DFT results

At the r2SCAN level, Cl substituting for Si at the (112)[1-10] symmetric tilt grain boundary in C11b MoSi2 (most stable site, one solute atom per 0.82 nm²) shows a shortest Cl-Si distance from the solute of 2.17 Å, a shortest Cl-Mo distance from the solute of 2.49 Å, a Bader charge of the Cl solute of -0.90 e and a Voronoi volume of the Cl solute of 15.4 Å³.
According to r2SCAN, Cl substituting for Co at the coincidence interface of Si-terminated CoSi2(111) with N-terminated WC-type TaN(0001) (preferred site, area per solute 0.86 nm², surface cell ratio 7:12, relative rotation 10.9°, residual TaN strain -2.2% / -2.2%) (remark: an idealized interface, with no sites tried inside the TaN; a lower structure may exist; the clean interface may be only metastable) has a shortest Cl-Si distance from the solute of 2.45 Å, a shortest Cl-N distance from the solute of 2.69 Å, a Bader charge of the Cl solute of -0.80 e and a Voronoi volume of the Cl solute of 15.2 Å³.
According to r2SCAN, Cl substituting for Mo at the metastable form of the coincidence interface of tetragonal MoSi2(110) with O-terminated α-quartz SiO2(0001) (preferred site, area per solute 1.59 nm², surface cell ratio 9:7, relative rotation 19°, residual SiO2 strain 4.4% / 4%) (remark: an idealized interface, with no sites tried inside the SiO2; the partner has distorted; the clean interface may be only metastable; a lower, rearranged form isn't counted; the host has moments that may be an artifact) has a shortest Cl-Si distance from the solute of 2.22 Å, a shortest Cl-Mo distance from the solute of 2.64 Å, a shortest Cl-O distance from the solute of 3.03 Å, a Bader charge of the Cl solute of -0.74 e and a Voronoi volume of the Cl solute of 21.6 Å³.
According to r²SCAN+rVV10, Cl substituting for Co at the coincidence interface of Si-terminated CoSi2(111) with two sheets of graphene (most stable site, one solute atom per 1.10 nm², matched at 3:7 surface cells, rotated by 10.9°, graphene strained by 0.1% and 0.1%) (remark: an idealized interface, with no sites tried inside the graphene) has a shortest Cl-Si distance from the solute of 2.29 Å, a shortest Cl-C distance from the solute of 2.87 Å, a Bader charge of the Cl solute of -0.74 e, a Hirshfeld magnetic moment of the Cl solute of 0.00 μB and a Voronoi volume of the Cl solute of 20.4 Å³.
At the r2SCAN level, Cl_Ti at the (011) twin boundary in C54 TiSi2 (most stable site, one solute atom per 1.13 nm², with a the shortest axis and c the longest) shows a shortest Cl-Si distance from the solute of 2.32 Å, a shortest Cl-Ti distance from the solute of 2.51 Å, a Bader charge of the Cl solute of -0.78 e and a Voronoi volume of the Cl solute of 17.2 Å³.
At the r2SCAN level, Cl substituting for Si at the Σ11 (113)[1-10] symmetric tilt grain boundary in fluorite NiSi2 (most stable site, one solute atom per 0.72 nm²) shows a shortest Cl-Si distance from the solute of 2.14 Å, a shortest Cl-Ni distance from the solute of 2.30 Å, a Bader charge of the Cl solute of -0.75 e and a Voronoi volume of the Cl solute of 16.9 Å³.
At the r2SCAN level, Cl substituting for Ti at the coincidence interface of C54 TiSi2(001) with Si-terminated 3C-SiC(111) (most stable site, one solute atom per 0.59 nm², matched at 3:7 surface cells, rotated by 10.7°, SiC strained by 1.6% and 1%, with a the shortest axis and c the longest) (remark: an idealized interface, with no sites tried inside the SiC; the two sides sheared, so it depends on the coverage) shows a shortest Cl-Si distance from the solute of 2.08 Å, a Bader charge of the Cl solute of -0.86 e, a Hirshfeld magnetic moment of the Cl solute of 0.00 μB and a Voronoi volume of the Cl solute of 18.3 Å³.